First-principles data

Cd$_5$OTe$_4$ [I$\bar{4}$m2, #119]; HSE; calculated E$_{gap}$ 1.19 eV
W$_5$Rh [P4/mmm, #123], keeping the Cr$_5$Rh lattice; PBEsol+DMFT; calculated E$_{gap}$ 0.00 eV
Sn$_5$SSe$_3$Te [I4mm, #107], at a pressure of 1.5 GPa; GAM; calculated E$_{gap}$ 0.47 eV
ScGaNb$_2$O$_8$ [P$\bar{1}$, #2], (010) biaxial strain, ε = +4.5%; HSE; calculated E$_{gap}$ 4.29 eV
CrRu$_2$Pt$_6$ [C2/m, #12]; DFT-LDA (remark: not the ground state); calculated E$_{gap}$ 0.00 eV
MnAl6Ga2 [P-62m]; GGA-PBEsol; calculated E$_{gap}$ 0.00 eV
B-Ta2O5 [C2/c], +1% biaxial strain in the (001) plane; GW (G0W0 from r²SCAN); calculated E$_{gap}$ 4.62 eV; vs experimental value: unstrained Ta2O5 (orthorhombic): band gap 4.1 eV
Ti2CoMg [F-43m]; BEEF-vdW (remark: doubtful); calculated E$_{gap}$ 0.00 eV
BeCd$_3$Se$_2$Te$_2$ [Pmm2, #25]; r²SCAN; calculated E$_{gap}$ 1.13 eV
LaRu4Sb12 [Im-3]; r²SCAN+rVV10; calculated E$_{gap}$ 0.00 eV; vs experimental value: band gap 0 eV (filled skutterudite, a metal, no gap)
Cs2RbTaOF5 [I4mm]; r²SCAN (remark: doubtful: a missing or small moment may come from starting with too little spin, or none); calculated E$_{gap}$ 0.00 eV
FeCo$_4$Ga$_3$ [R$\bar{3}$m, #166], (0001) biaxial strain, ε = -2%; r²SCAN; calculated E$_{gap}$ 0.00 eV
Cs$_2$HfI$_3$Cl$_3$ [Fmm2, #42]; GW (G0W0 from HSE06); calculated E$_{gap}$ 4.82 eV
Y$_3$Pd$_2$Al [P4/mmm, #123]; r²SCAN+rVV10; calculated E$_{gap}$ 0.00 eV
SO$_2$ (sulfur(IV) oxide) [P4$_2$/mbc, #135]; HSE06+D3(BJ); calculated E$_{gap}$ 5.81 eV
KH2PO3S [Cm], +2% biaxial strain in the (001) plane; HSE06@PBE; calculated E$_{gap}$ 5.86 eV